DFT results

| Crystal | Symmetry | Theory | Remark | Result |
|---|---|---|---|---|
| Ti2Al4C5 | R-3m | r2SCAN | - | real part of the relative permittivity at 633 nm 1.5; imaginary part of the dielectric function at 633 nm 12 |
| Rh4Zn3Si | R-3m | r2SCAN | - | number of 4d electrons per rhodium atom in filled states 8.6; occupied Rh 4d band centre relative to EF -2.53 eV; number of 3d electrons per zinc atom in filled states 10; occupied Zn 3d band centre relative to EF -7.10 eV; number of 3p electrons per silicon atom in filled states 2.8; occupied Si 3p band centre relative to EF -4.60 eV |
| NbO6PbTa | P-31c | r2SCAN | - | hole effective mass mh* in the (001) plane 0.74 m_e; effective mass of holes in the c direction 0.61 m_e |
| Ba2O9V5 | P4/mmm | r2SCAN+U | - | net magnetic moment μ 0.00 μ_B/atom |
| AlMnPt | P6_3/mmc | r2SCAN | - | volume magnetization μ0M 1.05 T; spin polarization at EF -1 % |
| SrInF5 | C2/c | r2SCAN | - | conduction-band density-of-states effective mass 0.63 m_e; effective density of states in the conduction band at 300 K 1.3e+19 cm^-3; energy of the next conduction band above the lowest one 2.23 eV; hole effective mass 11 m_e; hole density-of-states effective mass 13 m_e; hole effective density of states (Nv) at 300 K 1.1e+21 cm^-3 |
| Ag2PoSe3 | C2/c | r2SCAN+rVV10 | - | intensity reflection coefficient at 450 nm 62 %; intensity reflection coefficient at 550 nm 63 %; intensity reflection coefficient at 633 nm 64 %; intensity reflection coefficient at 650 nm 64 % |
| Mg3Pd2PtIn3 | P-62m | r2SCAN | - | ΔEf -0.58 eV atom⁻¹ |
| MnPd9Te2 | P4/mmm | r2SCAN | - | abs(m_spin) on Mn (SOC) 4.24 μB; total spin magnetic moment with spin-orbit coupling 4.69 μB per formula unit |
| Hf3CSe3 | P21/m | r2SCAN | - | ΔEf -1.38 eV atom⁻¹ |
| C10H12N8O4 | C2/c | r2SCAN+rVV10 | - | b-axis hole mass mh,b 8.4 m_e |
| B4Mg2Rh5 | Fmmm | r2SCAN | metallic, and in good metals electrons carry most of the heat | B/G 2.28; longitudinal wave velocity 6.28 km/s; transverse wave speed cT 3.31 km/s; mean sound speed 3.70 km/s; characteristic Debye temperature Θ 470 K; minimum lattice thermal conductivity 1.3 W/(m K) |